formula, symmetry, case, theory, remark, result
rocksalt MgO, -, "Mg-site La (La_Mg), charge +1, defect conc. 1E20 cm-3, w/o free-carrier scattering", r²SCAN + T-matrix and Boltzmann transport, this method missed its lab check on dopants that give free carriers; the defect's scattering is probably a little low, mean phonon-defect scattering rate from the force-constant change alone (2 THz) 0.37 ns⁻¹; mean phonon-defect scattering rate from the force-constant change alone (3 THz) 2.5 ns⁻¹; mean phonon-defect scattering rate from the force-constant change alone (4 THz) 11 ns⁻¹; mean phonon-defect scattering rate from the force-constant change alone (6 THz) 160 ns⁻¹; mean phonon-defect scattering rate from the force-constant change alone (8 THz) 180 ns⁻¹; mean phonon-defect scattering rate from the force-constant change alone (12 THz) 240 ns⁻¹
4H-SiC, -, "C-site Y (Y_C), 4H, C k site, +3 charge state, off-center Y, resembling a vacancy–interstitial pair, free-carrier scattering neglected, defect concentration 1×10²⁰ cm⁻³", PBEsol (partly with r²SCAN force constants) + T-matrix and Boltzmann transport, "the same calculation in r2SCAN missed its lab check on dopants that give free carriers; the defect's scattering is probably a little low; from a small supercell, whose images affect the defect strongly; sensitive to a small gap between the defect's levels", mean phonon-defect scattering rate from the force-constant change alone (2 THz) 0.70 ns⁻¹; mean phonon-defect scattering rate from the force-constant change alone (3 THz) 4.9 ns⁻¹; mean phonon-defect scattering rate from the force-constant change alone (4 THz) 71 ns⁻¹; mean phonon-defect scattering rate from the force-constant change alone (6 THz) 160 ns⁻¹; mean phonon-defect scattering rate from the force-constant change alone (8 THz) 230 ns⁻¹; mean phonon-defect scattering rate from the force-constant change alone (12 THz) 240 ns⁻¹
zinc-blende AlP, F-43m, "interstitial Si, charge +2, no free-carrier scattering, 1e20 defects/cm³", r²SCAN + T-matrix and Boltzmann transport, "this method missed its lab check on dopants that give free carriers; the defect's scattering is probably a little low; rough, as an atom is too loosely held to be harmonic", mean phonon-defect scattering rate from the force-constant change alone (1 THz) 3.4 ns⁻¹; mean phonon-defect scattering rate from the force-constant change alone (1.5 THz) 370 ns⁻¹; mean phonon-defect scattering rate from the force-constant change alone (2 THz) 120 ns⁻¹; mean phonon-defect scattering rate from the force-constant change alone (3 THz) 50 ns⁻¹; mean phonon-defect scattering rate from the force-constant change alone (4 THz) 110 ns⁻¹; mean phonon-defect scattering rate from the force-constant change alone (6 THz) 94 ns⁻¹
diamond cubic Si, Fd-3m, "Ca on Si's site, charge +1, 1 unpaired electron, Ca relaxed off the site, no free-carrier scattering, 1e20 defects/cm³", r²SCAN + T-matrix and Boltzmann transport, "this method missed its lab check on dopants that give free carriers; leaves out scattering by the defect's spin or reorientation; rough, as its spin state depends on the k-points; rough, as an atom is too loosely held to be harmonic; its structure depends on the supercell's size", mean phonon-defect scattering rate from the force-constant change alone (1 THz) 70 ns⁻¹; mean phonon-defect scattering rate from the force-constant change alone (1.5 THz) 200 ns⁻¹; mean phonon-defect scattering rate from the force-constant change alone (2 THz) 15 ns⁻¹; mean phonon-defect scattering rate from the force-constant change alone (3 THz) 100 ns⁻¹; mean phonon-defect scattering rate from the force-constant change alone (4 THz) 190 ns⁻¹; mean phonon-defect scattering rate from the force-constant change alone (6 THz) 180 ns⁻¹
wurtzite AlN, P63mc, "Ge on Al's site, charge +1, no free-carrier scattering, 1e20 defects/cm³", r²SCAN + T-matrix and Boltzmann transport, this method missed its lab check on dopants that give free carriers; the defect's scattering is probably a little low, mean phonon-defect scattering rate from the force-constant change alone (2 THz) 0.014 ns⁻¹; mean phonon-defect scattering rate from the force-constant change alone (3 THz) 0.085 ns⁻¹; mean phonon-defect scattering rate from the force-constant change alone (4 THz) 0.28 ns⁻¹; mean phonon-defect scattering rate from the force-constant change alone (6 THz) 1.5 ns⁻¹; mean phonon-defect scattering rate from the force-constant change alone (8 THz) 8.7 ns⁻¹; mean phonon-defect scattering rate from the force-constant change alone (12 THz) 10 ns⁻¹
cubic AlAs, -, "As-site S (S_As), charge +1, defect conc. 1E20 cm-3, w/o free-carrier scattering", HSE06 (partly with r²SCAN force constants) + T-matrix and Boltzmann transport, the same calculation in r2SCAN missed its lab check on dopants that give free carriers; the defect's scattering is probably a little low, mean phonon-defect scattering rate from the force-constant change alone (0.5 THz) 0.00040 ns⁻¹; mean phonon-defect scattering rate from the force-constant change alone (1 THz) 0.0082 ns⁻¹; mean phonon-defect scattering rate from the force-constant change alone (1.5 THz) 0.066 ns⁻¹; mean phonon-defect scattering rate from the force-constant change alone (2 THz) 0.44 ns⁻¹; mean phonon-defect scattering rate from the force-constant change alone (3 THz) 9.6 ns⁻¹; mean phonon-defect scattering rate from the force-constant change alone (4 THz) 9.4 ns⁻¹
β-Ga2O3, C2/m, "Ga-site Al (Al_Ga), neutral defect on the tetrahedral Ga site, concentration 1 × 10²⁰ cm⁻³", HSE06 (partly with r²SCAN force constants) + T-matrix and Boltzmann transport, the same calculation in r2SCAN missed its lab check; the longest shear waves are probably too slow, mean phonon-defect scattering rate from the force-constant change alone (1 THz) 0.0075 ns⁻¹
cubic diamond (C), -, "O at a substitutional site (O_C), charge +2, defect conc. 1E20 cm-3, w/o free-carrier scattering", r²SCAN + T-matrix and Boltzmann transport, this method missed its lab check on dopants that give free carriers, mean phonon-defect scattering rate from the force-constant change alone (4 THz) 2.0 ns⁻¹; mean phonon-defect scattering rate from the force-constant change alone (6 THz) 21 ns⁻¹; mean phonon-defect scattering rate from the force-constant change alone (8 THz) 370 ns⁻¹; mean phonon-defect scattering rate from the force-constant change alone (12 THz) 77 ns⁻¹; mean phonon-defect scattering rate from the force-constant change alone (16 THz) 40 ns⁻¹; mean phonon-defect scattering rate from the force-constant change alone (24 THz) 67 ns⁻¹
cubic BAs, F-43m, "Si interstitial (Si_i), charge +2, defect conc. 1E20 cm-3, w/o free-carrier scattering", r²SCAN + T-matrix and Boltzmann transport, this method missed its lab check on dopants that give free carriers, mean phonon-defect scattering rate from the force-constant change alone (1.5 THz) 0.22 ns⁻¹; mean phonon-defect scattering rate from the force-constant change alone (2 THz) 0.76 ns⁻¹; mean phonon-defect scattering rate from the force-constant change alone (3 THz) 5.4 ns⁻¹; mean phonon-defect scattering rate from the force-constant change alone (4 THz) 43 ns⁻¹; mean phonon-defect scattering rate from the force-constant change alone (6 THz) 120 ns⁻¹; mean phonon-defect scattering rate from the force-constant change alone (8 THz) 97 ns⁻¹
zinc-blende GeSi, F-43m, "Cu on Ge's site, ordered model, charge -1, no free-carrier scattering, 1e20 defects/cm³", r²SCAN + T-matrix and Boltzmann transport, "this method missed its lab check on dopants that give free carriers; rough, as its electronic state depends on the k-points; the real, disordered material conducts heat much less well; sensitive to a small gap between the defect's levels", mean phonon-defect scattering rate from the force-constant change alone (0.5 THz) 0.27 ns⁻¹; mean phonon-defect scattering rate from the force-constant change alone (1 THz) 7.3 ns⁻¹; mean phonon-defect scattering rate from the force-constant change alone (1.5 THz) 120 ns⁻¹; mean phonon-defect scattering rate from the force-constant change alone (2 THz) 220 ns⁻¹; mean phonon-defect scattering rate from the force-constant change alone (3 THz) 84 ns⁻¹; mean phonon-defect scattering rate from the force-constant change alone (4 THz) 68 ns⁻¹
wurtzite GaN, -, "Li interstitial (Li_i), charge +1, defect conc. 1E20 cm-3, w/o free-carrier scattering", r²SCAN + T-matrix and Boltzmann transport, this method missed its lab check on dopants that give free carriers; the defect's scattering is probably a little low, mean phonon-defect scattering rate from the force-constant change alone (1 THz) 0.020 ns⁻¹; mean phonon-defect scattering rate from the force-constant change alone (1.5 THz) 0.10 ns⁻¹; mean phonon-defect scattering rate from the force-constant change alone (2 THz) 0.35 ns⁻¹; mean phonon-defect scattering rate from the force-constant change alone (3 THz) 2.3 ns⁻¹; mean phonon-defect scattering rate from the force-constant change alone (4 THz) 15 ns⁻¹; mean phonon-defect scattering rate from the force-constant change alone (6 THz) 54 ns⁻¹
zincite (ZnO), -, "O-site As (As_O), charge -1, defect conc. 1E20 cm-3, w/o free-carrier scattering", HSE06 (partly with r²SCAN force constants) + T-matrix and Boltzmann transport, the same calculation in r2SCAN missed its lab check on dopants that give free carriers; the defect's scattering is probably a little low, mean phonon-defect scattering rate from the force-constant change alone (1.5 THz) 5.4 ns⁻¹; mean phonon-defect scattering rate from the force-constant change alone (2 THz) 31 ns⁻¹; mean phonon-defect scattering rate from the force-constant change alone (3 THz) 63 ns⁻¹; mean phonon-defect scattering rate from the force-constant change alone (4 THz) 64 ns⁻¹
ZnInGaO4, R3m, "Y on In's site, ordered model, neutral, 1e20 defects/cm³", r²SCAN + T-matrix and Boltzmann transport, "this method missed its lab check; the real, disordered material conducts heat much less well", mean phonon-defect scattering rate from the force-constant change alone (0.5 THz) 0.0016 ns⁻¹; mean phonon-defect scattering rate from the force-constant change alone (1 THz) 0.024 ns⁻¹; mean phonon-defect scattering rate from the force-constant change alone (1.5 THz) 0.12 ns⁻¹; mean phonon-defect scattering rate from the force-constant change alone (2 THz) 2.6 ns⁻¹; mean phonon-defect scattering rate from the force-constant change alone (3 THz) 13 ns⁻¹; mean phonon-defect scattering rate from the force-constant change alone (4 THz) 13 ns⁻¹
zincblende GaAs, F-43m, "Ga-site Ba (Ba_Ga), q = -1, Ba relaxed off-site, no electron–phonon scattering, defect density 1e20 cm⁻³", r²SCAN + T-matrix and Boltzmann transport, "this method missed its lab check on dopants that give free carriers; the defect's scattering is probably a little low; rough, as an atom is too loosely held to be harmonic", mean phonon-defect scattering rate from the force-constant change alone (0.5 THz) 1.7 ns⁻¹; mean phonon-defect scattering rate from the force-constant change alone (1 THz) 32 ns⁻¹; mean phonon-defect scattering rate from the force-constant change alone (1.5 THz) 81 ns⁻¹; mean phonon-defect scattering rate from the force-constant change alone (2 THz) 110 ns⁻¹; mean phonon-defect scattering rate from the force-constant change alone (3 THz) 73 ns⁻¹; mean phonon-defect scattering rate from the force-constant change alone (4 THz) 21 ns⁻¹
zinc-blende GaP, F-43m, "Ta on Ga's site, neutral, 2 unpaired electrons, 1e20 defects/cm³", HSE06 (partly with r²SCAN force constants) + T-matrix and Boltzmann transport, "the same calculation in r2SCAN missed its lab check; leaves out scattering by the defect's spin or reorientation; from a small supercell, whose images affect the defect strongly", mean phonon-defect scattering rate from the force-constant change alone (0.5 THz) 0.0088 ns⁻¹; mean phonon-defect scattering rate from the force-constant change alone (1 THz) 0.16 ns⁻¹; mean phonon-defect scattering rate from the force-constant change alone (1.5 THz) 0.96 ns⁻¹; mean phonon-defect scattering rate from the force-constant change alone (2 THz) 4.1 ns⁻¹; mean phonon-defect scattering rate from the force-constant change alone (3 THz) 33 ns⁻¹
zinc-blende BP, F-43m, "Sn on P's site, charge -1, no free-carrier scattering, 1e20 defects/cm³", HSE06 (partly with r²SCAN force constants) + T-matrix and Boltzmann transport, the same calculation in r2SCAN missed its lab check on dopants that give free carriers, mean phonon-defect scattering rate from the force-constant change alone (1.5 THz) 0.0073 ns⁻¹; mean phonon-defect scattering rate from the force-constant change alone (2 THz) 0.022 ns⁻¹; mean phonon-defect scattering rate from the force-constant change alone (3 THz) 0.12 ns⁻¹; mean phonon-defect scattering rate from the force-constant change alone (4 THz) 0.44 ns⁻¹; mean phonon-defect scattering rate from the force-constant change alone (6 THz) 7.2 ns⁻¹; mean phonon-defect scattering rate from the force-constant change alone (8 THz) 46 ns⁻¹
sapphire (Al2O3), -, "O-site As (As_O), charge state +5, off-site As (interstitial–vacancy-like), free-carrier scattering neglected, defect concentration 1×10²⁰ cm⁻³", HSE06 (partly with r²SCAN force constants) + T-matrix and Boltzmann transport, "the same calculation in r2SCAN missed its lab check on dopants that give free carriers; the defect's scattering is probably a little low; rough, as an atom is too loosely held to be harmonic", mean phonon-defect scattering rate from the force-constant change alone (2 THz) 10 ns⁻¹; mean phonon-defect scattering rate from the force-constant change alone (3 THz) 100 ns⁻¹; mean phonon-defect scattering rate from the force-constant change alone (4 THz) 180 ns⁻¹; mean phonon-defect scattering rate from the force-constant change alone (6 THz) 380 ns⁻¹; mean phonon-defect scattering rate from the force-constant change alone (8 THz) 340 ns⁻¹; mean phonon-defect scattering rate from the force-constant change alone (12 THz) 320 ns⁻¹
c-BN, -, "As interstitial (As_i), charge +3, defect conc. 1E20 cm-3, w/o free-carrier scattering", PBEsol (partly with r²SCAN force constants) + T-matrix and Boltzmann transport, the same calculation in r2SCAN missed its lab check on dopants that give free carriers; the defect's scattering is probably a little low, mean phonon-defect scattering rate from the force-constant change alone (3 THz) 1.4 ns⁻¹; mean phonon-defect scattering rate from the force-constant change alone (4 THz) 4.9 ns⁻¹; mean phonon-defect scattering rate from the force-constant change alone (6 THz) 40 ns⁻¹; mean phonon-defect scattering rate from the force-constant change alone (8 THz) 250 ns⁻¹; mean phonon-defect scattering rate from the force-constant change alone (12 THz) 250 ns⁻¹; mean phonon-defect scattering rate from the force-constant change alone (16 THz) 160 ns⁻¹